Computed values

Within hybrid DFT (HSE06), O vacancy close to the Si(001)/HfO2 interface (1.0 Å into the amorphous HfO2 from interface 2, the lower (001) face of Si against HfO2, at a site bonded to 1 Hf + 1 Si, Fermi level at the VBM of Si, against O2 molecules) (remark: one site in one model; not checked against measurements) is found to have a formation energy of the defect with charge q = +1 of 5.05 eV and a formation energy of the defect with charge q = 0 of 5.09 eV.